First-principles data

r²SCAN gives Ce (Cmcm) a mean atoms-in-molecules (AIM) basin volume for Ce of 25.4 Å^3.